Within HSE06, RbNa4Ag3F12 (Im-3) is found to have a magnitude of the largest Ag magnetic moment within atomic spheres of 0.41 Bohr magnetons.
triclinic Cl8H2IrRb (P-1) was studied in r2SCAN+rVV10, where its chlorine 3p occupation number per atom equals 5.3 and its occupied Cl 3p band centre relative to the VBM equals -2.29 eV.